Computed values

Task: estimate the rev-vdW-DF2//r²SCAN+rVV10 result for the reaction Hf(OtBu)4 → Hf(OtBu)3* + OtBu* (Hf(OtBu)4 = tetrakis(tert-butoxo)hafnium) at a full inhibitor layer of 3-hexyne (bound by hexyne → C6H9* + ½ H2; 3.4 per nm²), less one molecule per cell, on bare W(110) (1.48 nm² cell) (remark: not checked against measurements; its electronic state is in doubt).
Answer: ΔE‡ (from the adsorbed state) 2.84 eV

Task: estimate the HISS result for Ge on Zr's site in monoclinic ZrO2 (P21/c) (net spin 1 μB at charge +1 and 0 μB at charge 0) (remark: such values missed their lab check).
Answer: PL FWHM (0 K, electron capture, initial charge +1) 0.60 eV

Q: What does RPBE//r²SCAN+rVV10 give for the reaction B(CH3)3(g) → B(CH3)2* + CH3* (dissociative adsorption; B(CH3)2 goes to the C atom and CH3 to the Si atom) at an atom of a step's edge and a top atom bonded to it (bare Si and bare C) on H-precovered 4H-SiC(0001̄) surface with bilayer steps, bare only where the reaction needs open sites (2.62 nm² surface cell) (remark: not checked against measurements)?
A: The adsorption energy prior to reaction, negative for binding is 0.02 eV and the energy of the product relative to the separated reactants is -1.59 eV.

Q: What does r²SCAN ΔSCF on r²SCAN+rVV10 geometries give for a surface O atom (bonded to 2 Ga, and to Ti of the adsorbate; 0.2 Å below the adsorbate-free surface's top heavy atom) beside intact adsorbed Ti(NMe2)4 on clean amorphous InGaZnO₄ (at a coverage of 0.86/nm²) (remark: its lab check passed, but had no case like this; one small patch, and a learned potential made the glass; at best metastable, as a reacted form is lower)?
A: The O 1s BE (vs. E_vac of the adsorbate-free surface, one-point calibration to experiment) is 535.92 eV, the binding energy offset of the oxygen 1s photoemission peak from the substrate's own peak is -0.12 eV, the initial-state part of BE(O 1s) − BE(substrate O 1s) is -0.09 eV and the final-state component of the O 1s CLS (referenced to the substrate line) is -0.03 eV.

Task: estimate the transition-state theory with Eckart tunneling on ωB97M-V//ωB97X-D3(BJ) result for MoF₆ + SiH(CH₃)₃ → MoHF₅ + SiF(CH₃)₃ (gas-phase ligand exchange) (remark: not checked against measurements; part of the path wasn't followed, so the barrier may be higher).
Answer: log10 of the high-pressure-limit rate constant (cm³ molecule⁻¹ s⁻¹) at 100 °C -22.7, log10 of the high-pressure-limit rate constant (cm³ molecule⁻¹ s⁻¹) at 200 °C -21.0, log10 of the high-pressure-limit rate constant (cm³ molecule⁻¹ s⁻¹) at 300 °C -19.8 and log10 of the high-pressure-limit rate constant (cm³ molecule⁻¹ s⁻¹) at 400 °C -19.0

Q: What does r²SCAN with semicore states give for an O atom (bonded to 3 In at 2.09 to 2.13 Å) in amorphous InZnO_x (In/Zn = 5/1) (pristine structure from quench run 1) (remark: such values missed their lab check; a learned potential made the glass)?
A: The ¹⁷O quadrupole coupling C_Q (eQV_zz/h) is 5.19 MHz.

Q: What does r²SCAN-D4/SMD//B3LYP-D4 with no outer waters give for the aqueous conversion of [CeCl2(H2O)7]⁺ (capped square antiprismatic, doublet) to [CeCl2(H2O)5]⁺ (capped trigonal prismatic, doublet) (water gained or lost referenced to the liquid) (remark: not checked against measurements; Ce's f orbital was held fixed, which can move it by several kJ/mol)?
A: The Gibbs energy change under standard-state conditions at 25 °C is 3.2 kJ/mol.

Q: What does rev-vdW-DF2 give for solid Zn(C8H14NO2)2 (C8H14NO2 has SMILES CCCN=C(C)C=C([O-])OC) (molecular solid, space group: P1̄, formula units per primitive cell: 2)?
A: The mass density is 1.437 g/cm^3 and the lowest zone-center optical phonon frequency is 35 cm-1.

Q: What does r2SCAN meta-GGA give for wurtzite GaN doped with 33.3% Y on the cation sites (no applied stress, one quasirandom Ga₃₂Y₁₆N₄₈ supercell, single-domain homogeneous reversal by way of the h-BN-type structure) (remark: the same calculation in r2SCAN+rVV10 missed its lab check; real films switch at far lower fields)?
A: The intrinsic switching field from the maximum slope of the energy path, forward is 22.5 MV/cm and the Ec,int from the path's maximum slope, backward direction is 23.3 MV/cm.

Task: estimate the ωB97X-D3(BJ) result for the entrance-channel complex of the gas-phase Zn(C₂H₅)₂ + AlI₃ → Zn(C₂H₅)I + Al(C₂H₅)I₂ exchange reaction (in the singlet electronic state).
Answer: Al-C internuclear distance for the bond formed in going from reactants to products 3.07 angstrom and bond order (Mayer) of the Al–C bond formed on going from reactants to products 0.03

Q: What does r²SCAN-D4//ωB97X-D3(BJ) give for the gas-phase dissociative ionization e⁻ + Ru(acac)2 → Ru(acac)⁺ + acac + 2 e⁻ (acac: acetylacetonato) (remark: not checked against measurements)?
A: The minimum energy thermochemically required for the reaction at 0 K is 11.12 eV.

Q: What does PBEsol on rescaled r²SCAN geometries (VASP) give for substitutional B solute on the Si site at a coherent (111) twin boundary in Si (silicon) (Fd3̄m, no. 227) (charge state 0, carrier included as in heavily doped material, relative to the bulk site) (remark: not checked against measurements)?
A: The site energy ΔE in a hexagonal (ABA) stacking environment, 1.2 Å from the central plane of the planar defect is 0.018 eV, the site energy at 2.0 Å from the fault center (cubic stacking) is -0.010 eV and the site energy at 4.3 Å from the fault center (cubic stacking) is -0.010 eV.

Q: What does RPBE ΔSCF on r²SCAN+rVV10 geometries give for an N atom (bonded to 2 H and N, and to Cu of the surface) of intact adsorbed MeNHNH2 on bare Cu(111) (coverage 1.14 per nm²) (remark: its lab check passed, but had no case like this)?
A: The N 1s binding energy (referenced to the Fermi level, calibrated to one measured line) is 400.85 eV.

Q: What does B3LYP-D4/C-PCM give for TS2 (Si–N bond cleavage, SiCN model cluster Si(OH)₃-NHSi(CH₃)₃, aqueous F⁻ etchant) (3 further explicit waters, etchant at 1 mol/L, associative path; at this point: H transfer)?
A: The length of the Si–N bond to the leaving group is 1.876 angstrom and the magnitude of the unstable-mode frequency is 1084 cm-1.

Task: estimate the harmonic transition-state theory on optB88-vdW//rev-vdW-DF2 result for the reaction H2O* + F* → HF* + OH* on Rh(111) (remark: the same calculation in rev-vdW-DF2 missed its lab check on barriers; a lower minimum lies just before the saddle).
Answer: log10 of the forward reaction rate per site in s⁻¹ at unit coverages and 200 °C 11.3, log10 of the forward reaction rate per site in s⁻¹ at unit coverages and 300 °C 11.6 and log10 of the forward reaction rate per site in s⁻¹ at unit coverages and 400 °C 11.8

Task: estimate the RPBE result for Ir_ad on fcc Ir(311) (bulk-truncated surface, enlarged supercell with 165 sites) (remark: not checked against measurements).
Answer: bulk-referenced formation energy 0.36 eV